Simulation summary

We ran DFT (r2SCAN) on HfCuGeAs in #129 and found that its density of states at the Fermi energy including spin-orbit interaction is 0.12 per eV per atom.
We ran DFT (r2SCAN) on CrFe₂Pt₈ in #12 and found that its formation energy per atom is -0.28 eV per atom.